Simulation summary

r²SCAN gives Sr substituting for Ca (18-fold site) in CaPt3PdB (P6/mmm) (16.7% Sr) a N(E) within ~0.4 eV of EF of 0.405 states/eV per atom.

DFT-LDA gives a substitutional barium impurity at the cesium site (BaCs) in Cl₂Cs (I4/mmm) (1 out of 10) a total spin moment ms of the cell of 1 μB and a highest spin moment of any atom of 0.451 μB.

r2SCAN+rVV10 gives the (001) surface plane of HgKS (C2/m) (7.1 Å thick layer) (remark: doubtful: it includes the strain energy of another functional's geometry) a surface energy σ of 0.27 J/m^2.

r²SCAN gives a substitutional lithium impurity at the gallium site (LiGa) in D019 Fe₃Ga (1 out of 6) a N(E) within ~0.4 eV of EF of 0.626 states/eV per atom, a spin polarisation in the vicinity of the Fermi level of -47.34 %, a total spin moment ms of the cell of 45.31 μB and a highest spin moment of any atom of 2.699 μB.